First-principles data

r2SCAN on r2SCAN+rVV10 geometries run on slab model of the monoclinic Hf0.5Zr0.5O2 (100) surface (P21/c, free-standing, 6 cation layers), 27 Å² in-plane cell with alternate Hf and Zr layers, 1 O replaced by 1 × 2 F at each of the two surfaces (remark: not checked against measurements) finished: absolute value of the vacuum-level discontinuity across the film = 0.01 eV